Computed values

Within DFT (r2SCAN), Na<sub>4</sub>BrF<sub>3</sub> (Pm-3m) (remark: doubtful: it includes the strain energy of another functional's geometry) is found to have a NaF–NaBr mixing energy (Fm-3m endmembers as reference) of 226.2 meV atom⁻¹.